First-principles data

Cs₂Sn₂BrCl₅ (Cm)
functional: r²SCAN
CBM effective mass: 0.93 m_e

YZr₂Cu intermetallic (P4mm)
functional: HISS+SOC
cell volume per atom: 22.9 A^3/atom

Cu2Ag (Fd-3m)
functional: PET-OMat-S (machine-learned potential)
formation enthalpy: 0.06 eV atom⁻¹

AlBNP (Pmm2), -3% biaxial strain in the (010) plane
functional: CHGNet 0.3.0 (machine-learned potential)
remark: doubtful: it relaxed to a cell whose proportions differ from the given one's by over 8%
lowest zone-center optical phonon frequency (negative if imaginary): 172.5 1/cm